Compound  Space group  Case  Functional  Remark  Result
solid Ga(C11H24N3)3 (C11H24N3 has SMILES CCN(CC)C(=NC(C)C)[N-]C(C)C)  -  molecular solid, space group: C2/c, formula units per primitive cell: 2, packing: hypothetical, from the In analog  r²SCAN-D4//rev-vdW-DF2  the same calculation in rev-vdW-DF2 missed its lab check on differences between like compounds  static sublimation energy (no vibrations) 137.4 kJ/mol; sublimation enthalpy at 298 K (estimated as the static energy minus 2RT) 132.4 kJ/mol; D4 dispersion part of the static sublimation energy 107.6 kJ/mol
interstitial B at the Σ3 (111)[1-10] STGB in CsCl-structured NiAl  -  with 3.52 solute atoms per square nanometre  r²SCAN  -  shortest B-Al distance 2.11 Å; shortest B-Ni distance 2.21 Å; Bader charge of the B solute -1.83 e; expansion normal to the boundary, relative to the clean one 0.18 Å
amorphous In-Ga-Zn oxide (In:Ga:Zn = 5:1:3)  -  O atom (neighbours Ga at 1.84 Å (which has 3 O), Zn at 2.03 Å (4 O), Zn at 2.11 Å (4 O), In at 2.32 Å (5 O); 2.86 Å from the defect) at an O vacancy (charge +1; the missing O was bonded to 2 In, 1 Ga and 1 Zn; nearest metals Ga at 2.1 Å, In at 2.2 Å, In at 2.5 Å, Zn at 2.5 Å and In at 3.5 Å)  r²SCAN  not checked against measurements; a learned potential made the glass; the structure isn't a minimum in HSE06; it may ionize in a larger cell; this form is never the stable one in HSE06  isotropic ¹⁷O hyperfine coupling -64.9 MHz; principal ¹⁷O hyperfine value (smallest in size) -54.6 MHz; principal ¹⁷O hyperfine value (middle in size) -55.0 MHz; principal ¹⁷O hyperfine value (largest in size) -85.2 MHz
baddeleyite (zirconium(IV) oxide)  -  fluorine incorporated on the oxygen sublattice next to nitrogen incorporated on the oxygen sublattice (F(O)–N(O)), minimum-energy configuration at every charge state  HSE  not checked against measurements  lowest principal value of the elastic dipole (positive if it expands the crystal) (charge 0) -0.1 eV; middle principal value of the elastic dipole (positive if it expands the crystal) (charge 0) 1.8 eV; highest principal value of the elastic dipole (positive if it expands the crystal) (charge 0) 5.1 eV
gas-phase EI fragmentation pathway AlCl3(AsH3) + e⁻ → AlCl2(AsH3) + Cl⁺ + 2e⁻  -  -  PBE0-D3(BJ)//ωB97X-D3(BJ)  not checked against measurements  thermochemical threshold energy at 0 K 18.01 eV
the gas-phase ion-pair formation e⁻ + AlCl(OSiH3) → AlCl⁺ + SiH3O⁻ + e⁻  -  -  ωB97M-V//ωB97X-D3(BJ)  not checked against measurements  thermochemical threshold energy at 0 K 9.59 eV
methyl-terminated amorphous SiO2 with residual OH (2.8 Si-CH3 and 1.4 OH per nm²), a model of SiOCH  -  reaction [C4H10O3Si]H* + RuO4 → [C4H10O3Si]ORuO2(OH)* at a full inhibitor layer of butyltrihydroxysilane (bound by Si(nBu)(OH)3 → SiC4H11O3* + H*; 2.8 per nm²), simulation cell cross-section 1.45 nm²  rev-vdW-DF2//r²SCAN+rVV10  not checked against measurements; an unconfirmed saddle; one patch of a glass that a learned potential made; the slab may have a lower form  transition-state energy (relative to the separated reactants) 0.56 eV; activation barrier (from the adsorbed state) 0.98 eV
the aqueous cleavage of the Si-N bond of Si(CH2SiH3)(OH)2-NHSiH3 (a cluster model of SiCN) by F⁻  -  3 further explicit waters, etchant at 1 mol/L, associative path  ωB97M-V/C-PCM//B3LYP-D4  this method missed its lab check; ωB97M-V's Si-N barriers are far below those from measured etch rates  Gibbs energy barrier at 25 °C (largest rise from the reactants or any minimum reached first) 75.3 kJ/mol; log10 of the Eyring rate per bond in s⁻¹ (25 °C, 1 mol/L of etchant) -0.4
Ti(CH3NCH2)(N(CH3)2)2Cp adsorbed on Si-terminated C49-TiSi2(021) (axes a < c < b)  -  -  r²SCAN+rVV10//rev-vdW-DF2  the same calculation in rev-vdW-DF2 missed its lab check  formation energy (against Ti(s), CH4(g), NH3(g) and H2(g)) 9.35 eV
Ni(CH3CH(CH2)NCHCHNCH(CH3)CH3)(iPr-dad) adsorbed on Ni-terminated δ-Ni2Si(100) (axes b < a < c)  -  iPr-dad: 1,4-diisopropyl-1,4-diazabutadiene  r²SCAN+rVV10//rev-vdW-DF2  the same calculation in rev-vdW-DF2 missed its lab check  formation energy (against Ni(s), CH4(g), NH3(g) and H2(g)) 14.57 eV
gas-phase electron-impact dissociative ionization e + W(O)H2 → W(O)H⁺ + H + 2e  -  -  CCSD(T)//ωB97X-D3(BJ)  not checked against measurements; some of this molecule's thresholds have a large triples correction  thermochemical threshold energy at 0 K 11.12 eV
elemental tantalum  Im-3m  relaxed [111] tensile loading at a fixed hydrostatic pressure of 8 GPa, with the pressurized crystal as the stress and strain reference  r²SCAN  -  transverse strain (perpendicular to the load and to [1-10], at 12.5% tensile strain) -4.2 %; transverse strain (perpendicular to the load and to [1-10], at 15% tensile strain) -4.8 %; transverse strain (perpendicular to the load and to [1-10], at 17.5% tensile strain) -5.3 %; transverse strain (perpendicular to the load and to [1-10], at 20% tensile strain) -5.8 %
clean Cu(111) single-crystal surface  -  ordered monolayer of the carboxylic acid C9H18O2 (R-COOH → RCOO* + ½ H2, R = octyl), grafting density 5.21 molecules/nm², 2 per simulation cell  rev-vdW-DF2  this kind of calculation missed its lab check; such changes were mostly too negative  change in work function on coating -1.06 eV
gas-phase EI fragmentation pathway GeCl(NH2) + e⁻ → Ge(NH2) + Cl⁺ + 2e⁻  -  -  B2GP-PLYP-D3(BJ)//ωB97X-D3(BJ)  not checked against measurements  thermochemical threshold energy at 0 K 17.04 eV
single F atom inserted into amorphous Ta36Si14N50  -  in one cell, at the most stable site, with nearby atoms Si 1.70, Ta 2.20, N 2.45 Å away, without zero-point energy  PBEsol on rescaled r²SCAN geometries  not checked against measurements; a cell of the glass isn't fully settled; a learned potential made the glass  solution energy at the most stable site (per atom, from F2 gas) -3.55 eV
substitutional iridium on an tantalum site in a-Ir45Ta55  -  avg. over sites  r²SCAN  this method missed its lab check; a learned potential made the glass; only 2 sites gave a value; sites were chosen for an easy hop of the host's atom  activation energy of the vacancy hop relative to Ta's own (barrier difference less binding) 1.00 eV
isolated C⁰–Tl⁰ atom pair  -  most stable electronic state found within the spin-unrestricted approach  scalar-relativistic r²SCAN  -  net number of unpaired spins (1.8 Å apart) 3; net number of unpaired spins (2 Å apart) 3
CoSi2(111) (bare, Si-Co-Si termination)  -  surface Co atom (bonded to 7 Si, and to S of the adsorbate; 0.3 Å below the adsorbate-free surface's top heavy atom) beside intact adsorbed H2S, adsorbate coverage of 0.91 per nm²  RPBE ΔSCF on r²SCAN+rVV10 geometries  its lab check passed, but had no case like this; at best metastable, as a reacted form is lower  core-level Co 2p3/2 binding-energy shift (relative to the substrate's own line) -0.16 eV
gaseous InCl(NMe2)2  -  name: chlorobis(dimethylamido)indium  PBE0-D3(BJ)//ωB97X-D3(BJ)  not checked against measurements  vertical ionization energy 7.51 eV; adiabatic ionization energy 7.39 eV; adiabatic electron affinity 1.29 eV; anion vertical detachment energy 2.24 eV
amorphous InGaZnO4 of low density (5.53 g/cm³)  -  Ga atom (bonded to 5 O; 3.53 Å from the defect) at interstitial H (charge +1; as a hydroxyl; nearest metals Zn at 2.5 Å, Zn at 2.5 Å, In at 2.8 Å, Zn at 3.4 Å and In at 3.5 Å)  r²SCAN  such values missed their lab check; a learned potential made the glass  quadrupole coupling C_Q of ⁷¹Ga -13.6 MHz; field-gradient asymmetry η 0.73
La-doped tetragonal (P42/nmc) ZrO2 with La on 6.25% of cation sites and compensating vacancies on 1.56% of O sites  -  lattice-matched to the polar phase's (001) plane under 0% biaxial strain, own minimum-energy orientation, cation disorder from a single Zr30La2O63 SQS  r²SCAN+rVV10  this method missed its lab check; functionals disagree widely  mean static permittivity (at fixed strain) 58.2; static permittivity normal to the film (at fixed strain, with its fourfold axis in the film's plane) 77.6; lowest principal static permittivity (at fixed strain) 20.3; middle principal static permittivity (at fixed strain) 62.9; highest principal static permittivity (at fixed strain) 91.4
wolfram  Pm-3n  H trapped at a vacancy, lowest-energy W site  RPBE on rescaled r²SCAN geometries  not checked against measurements  log10 of the vacancies per host atom needed to trap half of the H (100 °C) -12.8; log10 of the vacancies per host atom needed to trap half of the H (400 °C) -7.1; log10 of the vacancies per host atom needed to trap half of the H (800 °C) -4.4
self-trapped holes (a peroxide at charge +2) in amorphous Ga-Zn oxide (Ga:Zn = 5:1)  -  on atoms within a few Å of an O site at the top of the valence band, originally bonded to Ga at 1.83 Å, Ga at 1.84 Å, Zn at 2.01 Å  HSE  a learned potential made the glass; not checked against measurements, and a related check on crystals missed; a single hole may be bound too weakly; one site in one model; a lower form of another sort isn't counted  effective correlation energy U -1.63 eV
(2×2)-O_hcp/Ru(0001) at θ_O = 0.25  -  surface Ru atom (bonded to H and 9 Ru; 1.2 Å below the adsorbate-free surface's top heavy atom) beside intact adsorbed SiHMe3, adsorbate coverage of 0.99 per nm²  RPBE ΔSCF on r²SCAN+rVV10 geometries  its lab check passed, but had no case like this; at best metastable, as a reacted form is lower  core-level Ru 3d5/2 binding energy (from the Fermi level, calibrated to one measured line) 279.65 eV; core-level Ru 3d5/2 binding-energy shift (relative to the substrate's own line) -0.35 eV